r2SCAN gives the (31-41) twin boundary in hafnium with the hexagonal close-packed structure (remark: not checked against measurements) a work of separation of 3.32 J/m².